DFT results

optB88-vdW predicts that zirconium mononitride [P6_3/mmc] (+1.6% biaxial strain in the (0001) plane) has a minimum optical phonon frequency ω_min at the Γ point (imaginary modes negative) of 161.3 1/cm.